DFT results

Mg3PtN (Pm-3m) by r2SCAN → average Bader volume of Mg 5.4 Å^3, average Bader volume of Pt 38.0 Å^3, average Bader volume of N 18.1 Å^3
intermetallic Y2InSn (P21/m) by r2SCAN → average Bader volume of Y 18.7 Å^3, average Bader volume of In 36.0 Å^3, average Bader volume of Sn 38.2 Å^3
BiI5K2O15 (Aem2) by r2SCAN → average Bader volume of K 20.6 Å^3, average Bader volume of Bi 16.5 Å^3, average Bader volume of I 16.5 Å^3, average Bader volume of O 16.7 Å^3
cubic B7Cr3IO13 boracite by r2SCAN+U → average Bader volume of Cr 11.1 Å^3, average Bader volume of B 1.2 Å^3, average Bader volume of O 11.5 Å^3, average Bader volume of I 35.5 Å^3
Zr3FeRu2 (P4/mmm) by r2SCAN → average Bader volume of Zr 13.5 Å^3, average Bader volume of Fe 18.1 Å^3, average Bader volume of Ru 21.6 Å^3
Po8RbY5 (C2/m) by r2SCAN+rVV10 → average Bader volume of Rb 35.4 Å^3, average Bader volume of Y 17.2 Å^3, average Bader volume of Po 52.3 Å^3
C8H12CuN6O4 (P-1) by r2SCAN+rVV10 → average Bader volume of Cu 10.8 Å^3, average Bader volume of C 9.7 Å^3, average Bader volume of O 14.4 Å^3, average Bader volume of N 11.7 Å^3, average Bader volume of H 6.0 Å^3
As6Fe7O24 (P-1) by r2SCAN+U → average Bader volume of Fe 9.1 Å^3, average Bader volume of As 7.6 Å^3, average Bader volume of O 14.2 Å^3
C12H13F3N2O5 (P1) by r2SCAN+rVV10 → average Bader volume of C 8.5 Å^3, average Bader volume of H 4.5 Å^3, average Bader volume of O 16.0 Å^3, average Bader volume of N 12.6 Å^3, average Bader volume of F 14.9 Å^3
Cs2RbK3H6 (cesium rubidium potassium hydride) (C2/m) by r2SCAN+rVV10 → average Bader volume of Cs 40.1 Å^3, average Bader volume of Rb 31.4 Å^3, average Bader volume of K 24.5 Å^3, average Bader volume of H 20.5 Å^3
intermetallic La3Au5 (Fdd2) by r2SCAN → average Bader volume of La 22.4 Å^3, average Bader volume of Au 27.1 Å^3
RbCo2RhCl8 (rubidium cobalt rhodium chloride) (R-3) by r2SCAN+U+rVV10 → average Bader volume of Rb 28.5 Å^3, average Bader volume of Co 12.7 Å^3, average Bader volume of Rh 13.2 Å^3, average Bader volume of Cl 27.2 Å^3